Simulation summary

r²SCAN+rVV10 on rev-vdW-DF2 geometries run on adsorbate-free rutile-type SnO2(110), ordered monolayer of the phosphonic acid C12H27O3P (R-PO(OH)2 → RPO3H* + H*, R = dodecyl, H* on a surface anion) (remark: not checked against measurements; sensitive to the slab's thickness; a small difference, which magnifies errors; at one density or more, a proton has passed between the heads, so the equation gives their average form; at one density or more, protons moved, so the layer isn't quite the equation's product) finished: ΔE per added molecule (2.33 → 3.11 molecules/nm², ΔE < 0 favorable) = -3.1 eV
r²SCAN+rVV10 on rev-vdW-DF2 geometries run on adsorbate-free rutile-type TiO2(110), ordered monolayer of the thiol C7H8S (R-SH → RS* + H*, R = benzyl, H* on a surface anion) (remark: not checked against measurements; sensitive to the slab's thickness; a small difference, which magnifies errors; at one density or more, not every molecule is bonded to the surface; at one density or more, protons moved, so the layer isn't quite the equation's product) finished: ΔE per added molecule (3.49 → 5.23 molecules/nm², ΔE < 0 favorable) = -0.4 eV